{"compound": "Ti in place of one Mo atom 0.1 Å below the Mo/Si-terminated tetragonal MoSi2(110) surface", "method": "r²SCAN+rVV10 on rescaled rev-vdW-DF2 geometries", "remark": "the same calculation in rev-vdW-DF2 missed its lab check on pure metals", "formation energy of substitutional Ti on the Mo site (referenced to the elemental solids) [eV]": -0.43, "energy of segregation from the corresponding site 4.6 Å deep to this site (negative if favorable) [eV]": -0.87}